Simulation summary

With DFT-r2SCAN, we obtain for an O atom (bonded to 3 Ga; 2.55 Å from the defect) at interstitial H (charge -1; as a hydroxyl; nearest metals Ga at 2.4 Å, Zn at 2.6 Å, In at 2.8 Å, Ga at 3.0 Å and Ga at 3.1 Å) in amorphous In-Ga-Zn-O (In:Ga:Zn = 2:3:1) (remark: not checked against measurements; a learned potential made the glass; metals trap two of the electrons, and in HSE06 such forms are almost never as stable as charge +1; includes a lasting rearrangement of the glass; without the cell's charged background, about 0.2 eV higher per unit of positive charge; with the core hole its sign may differ) an initial-state ΔBE(O 1s) vs. the O mean in the defect-free film of -0.20 eV and an O 1s binding energy shift in the initial-state approximation, relative to the same atom without the defect of -0.75 eV.